When Ba₂CrKMo₂O₉ [P3̄m1] is calculated with r2SCAN, the average volume per atom is 12.6 A^3/atom.